First-principles data

Formula, Case, Functional, Remark, Result
Cu2O(100) with 5.6 bridging OH/nm² (model of native copper oxide), "reaction Hf(NMe2)4 → Hf(NMe2)3* + NMe2* (Hf(NMe2)4 = tetrakis(dimethylamido)hafnium) at a full inhibitor layer of bis(dimethylamino)dimethylsilane (bound by SiMe2(NMe2)2 + H* → SiC4H12N* + C2H7N; 1.4 per nm²), in-plane cell area 1.43 nm²", r2SCAN+rVV10, "not checked against measurements; from a constrained structure, not a true saddle", transition-state energy (relative to the separated reactants) 1.12 eV; activation barrier (from the adsorbed state) 2.16 eV
"TiN (100), bare", "reaction [C2H2N3]* + MoCl5 → Cl* + [C2H2N3]MoCl4* at a full inhibitor layer of 1,2,4-triazole (bound by triazole → C2H2N3* + ½ H2; 5.6 per nm²), in-plane cell area 1.78 nm²", rev-vdW-DF2//r2SCAN+rVV10, "not checked against measurements; from a constrained structure, not a true saddle", transition-state energy (relative to the separated reactants) 3.73 eV
amorphous Al2O3 with 7.2×10¹⁴ OH/cm², "reaction [C5H7O2]* + Mo(NtBu)2(NMe2)2 → NMe2* + [C5H7O2]Mo(NtBu)2(NMe2)* (Mo(NtBu)2(NMe2)2 = bis(tert-butylimido)bis(dimethylamido)molybdenum) at a full inhibitor layer of acetylacetone (enol) (bound by Hacac + OH* → C5H7O2* + H2O; 3.6 per nm²), less one molecule per cell,, in-plane cell area 1.11 nm²", optB88-vdW//r2SCAN+rVV10, not checked against measurements; a lower path may exist; one patch of a glass that a learned potential made; the slab has a lower form, transition-state energy (relative to the separated reactants) 1.27 eV
a-Si3N4 slab terminated by NH2 (4.3 nm⁻²) and NH (4.3 nm⁻²), "reaction N-H* + MoCl5 → N-MoCl4* + HCl at a full inhibitor layer of 1,2-ethanedithiol (bound by ethanedithiol + NH2* → C2H5S2* + NH3; 3.4 per nm²), in-plane cell area 1.16 nm²", r2SCAN+rVV10, not checked against measurements; its edge-sharing tetrahedra may be unusually reactive; one patch of a glass that a learned potential made; the reference layer relaxed to a lower form; the slab has a lower form, "transition-state energy (relative to the separated reactants) 1.22 eV; activation barrier (from the adsorbed state) 2.29 eV; shift of the transition-state energy by the inhibitor (inhibited less uninhibited surface, each at its best site) 2.22 eV; reaction energy (from the separated reactants to the adsorbed products) 0.05 eV; reaction energy (from the separated reactants to the separated products) -0.10 eV"